compound & system & theory & remark & Arrhenius activation energy of desorption of the gaseous product (250 °C) [eV] & log10 of the rate constant of desorption of the gaseous product in s⁻¹ (250 °C) \\
\hline
clean Mo(110) & reaction [O]* + Mo(CO)6 → [O]Mo(CO)5* + CO at a full inhibitor layer of CF3COOH (bound by CF3COOH → C2OF3* + O* + ½ H2; 3.9 per nm²), less one molecule per cell,, 1.54 nm² cell, gas at 10 Pa & transition-state theory on rev-vdW-DF2//r2SCAN+rVV10 & not checked against measurements; with estimated vibrations & 0.64 & 12.8 \\